DFT results

| Crystal | Case | Functional | Remark | Result |
|---|---|---|---|---|
| hydroxylated monoclinic ZrO₂ (-111) facet with 4.5 μ-OH groups per nm² | Si atom (bonded to 3 Cl and Si) of intact adsorbed Si2Cl6, adsorption density 0.75 nm⁻² | r²SCAN ΔSCF on r²SCAN+rVV10 geometries | not checked against measurements; partly dissociated, with a bond stretched by over 18%; a bond of the surface opens | core-level Si 2p3/2 binding-energy shift (relative to Si bonded to 3 Cl and Si in gaseous Si2Cl6) -2.50 eV; initial-state part of the Si 2p3/2 shift (relative to Si bonded to 3 Cl and Si in gaseous Si2Cl6) -1.50 eV; final-state (screening) part of the Si 2p3/2 shift (relative to Si bonded to 3 Cl and Si in gaseous Si2Cl6) -1.00 eV |
| clean monoclinic HfO₂(-111) slab | Si atom (in Br3Si; bonded to 3 Br, and to O of the surface) of reacted SiBr4 (split into Br3Si (on Hf and O) and Br (on Hf)), adsorption density 0.76 nm⁻² | PBEsol ΔSCF on r²SCAN+rVV10 geometries | not checked against measurements; other products may be lower | core-level Si 2p3/2 binding-energy shift (relative to Si bonded to 4 Br in gaseous SiBr4) -0.98 eV |